Relaxed structures from a DFT study of Sc on Al's site next to a vacancy of Al in AlN (P63mc)

They can include metastable forms, forms that only their symmetry keeps from distorting, and reference structures, such as a clean host or a free molecule. Many lattices were held, and may come from another functional. Learned potentials proposed many of the starting structures, and made any amorphous part.

A supercell with the defect (78 Al, 80 N and 1 Sc atoms, charge -3), relaxed in r2SCAN:
159
Lattice="-12.4285 0 0 6.2142 -5.3817 9.9579 -1.5536 13.4542 0" pbc="T T T"
Al -12.405 1.784 0.015
Al -9.314 1.79 0.006
Al -10.875 4.482 0
Al -7.772 4.492 0.004
Al -4.669 4.508 0.007
Al -1.541 4.505 0.009
Al -12.416 7.194 0.033
Al -9.327 7.18 0.011
Al -6.224 7.187 0.007
Al -3.104 7.175 0.004
Al -10.875 9.868 0.047
Al -7.778 9.865 0.005
Al -4.662 9.862 0.003
Al -1.532 9.854 0.032
Al -3.091 12.535 0.008
Al -12.419 12.55 0.005
N -3.1 1.798 1.809
N -10.879 -0.899 1.882
N -7.757 -0.899 1.878
N -4.66 -0.913 1.889
N -1.556 -0.914 1.902
N -9.317 1.787 1.905
N -6.223 1.801 1.889
N 0.018 1.797 1.91
N -10.87 4.476 1.896
N -7.774 4.487 1.9
N -4.675 4.498 1.905
N -1.538 4.489 1.901
N -9.326 7.166 1.884
N -6.224 7.179 1.904
N -3.11 7.172 1.898
N 0.008 7.183 1.928
N -10.884 9.862 1.929
N -7.771 9.87 1.882
N -4.668 9.858 1.893
N -1.542 9.859 1.926
Al -4.641 0.904 2.416
Al -1.571 0.906 2.433
Al -3.107 3.567 2.43
Al -10.868 0.878 2.51
Al -7.76 0.881 2.499
Al -9.319 3.578 2.495
Al -6.218 3.585 2.485
Al 0.005 3.585 2.494
Al -10.864 6.276 2.494
Al -7.783 6.286 2.511
Al -4.668 6.285 2.498
Al -1.552 6.278 2.496
Al -6.235 8.977 2.507
Al -3.11 8.97 2.494
Al -7.774 11.655 2.491
Al -4.666 11.655 2.486
Al -1.544 11.664 2.492
Al -9.33 8.973 2.571
Al -10.87 11.656 2.568
Al 0.024 8.98 2.659
N -6.207 -1.791 4.388
N -3.111 -1.786 4.389
N -0.017 -1.763 4.375
N -9.322 -1.582 4.353
N -7.734 0.928 4.392
N -4.655 0.895 4.352
N -1.566 0.909 4.359
N 1.528 0.928 4.403
N -9.314 3.568 4.391
N -6.203 3.586 4.384
N -3.121 3.572 4.354
N -0.005 3.589 4.393
N -7.753 6.23 4.402
N -1.596 6.221 4.376
N 1.571 6.236 4.375
N -4.666 6.284 4.392
N -9.154 8.856 4.355
N -6.194 8.976 4.393
N -3.167 8.971 4.373
N -0.182 8.857 4.5
Al -0.013 7.104 4.943
Al -1.611 9.888 4.943
Al -7.788 -0.907 4.972
Al -4.671 -0.894 4.965
Al -1.559 -0.88 4.965
Al 1.577 -0.909 4.975
Al -9.315 1.766 4.975
Al -6.195 1.795 4.964
Al -3.118 1.789 4.951
Al -0.015 1.795 4.969
Al -7.76 4.463 4.981
Al -4.656 4.488 4.96
Al -1.576 4.457 4.968
Al 1.563 4.466 4.982
Al -9.32 7.192 4.976
Al -6.231 7.184 4.974
Al -3.102 7.186 4.968
Al -7.803 9.849 4.973
Al -4.679 9.874 4.983
N -0.177 -3.462 6.821
N 0.016 6.944 6.818
N -6.164 -3.584 6.88
N -3.131 -3.579 6.881
N -4.663 -0.889 6.875
N -1.584 -0.85 6.871
N 1.54 -0.878 6.892
N -7.727 -0.846 6.883
N -6.194 1.81 6.872
N -3.124 1.796 6.864
N -0.012 1.796 6.875
N 3.118 1.782 6.886
N -1.58 4.438 6.87
N 1.579 4.429 6.883
N -7.757 4.465 6.883
N -4.658 4.489 6.864
N -9.31 7.146 6.892
N -6.21 7.169 6.882
N -3.099 7.181 6.873
Sc 0.058 8.997 7.139
N 3.279 -3.487 7.357
Al -6.22 -1.801 7.461
Al -3.112 -1.787 7.46
Al -0.03 -1.746 7.464
Al 3.143 -1.717 7.477
Al -7.742 0.915 7.471
Al -4.664 0.894 7.468
Al -1.57 0.918 7.465
Al 1.547 0.904 7.465
Al -6.199 3.591 7.474
Al -3.125 3.577 7.471
Al -0.004 3.583 7.461
Al 3.126 3.566 7.478
Al -1.558 6.235 7.457
Al 1.579 6.225 7.468
Al -7.761 6.262 7.471
Al -4.653 6.279 7.465
Al -9.243 8.957 7.48
Al -6.207 8.969 7.471
Al -3.134 8.989 7.464
N -4.639 -4.49 9.37
N -1.564 -4.485 9.362
N 1.508 -4.514 9.382
N 4.752 -4.54 9.408
N -6.209 -1.796 9.371
N -3.106 -1.792 9.366
N -0.009 -1.776 9.37
N 3.108 -1.686 9.407
N -4.663 0.897 9.368
N -1.56 0.906 9.365
N 1.542 0.924 9.37
N 4.681 0.924 9.378
N -6.2 3.589 9.369
N -3.119 3.584 9.365
N -0.006 3.59 9.361
N 3.118 3.586 9.38
N -7.75 6.251 9.371
N -4.654 6.27 9.361
N -1.561 6.26 9.351
N 1.562 6.263 9.368
Al 3.12 -3.582 9.67
Al 0.007 -3.595 9.937
Al -0.006 7.178 9.936
Al -3.101 7.173 9.955
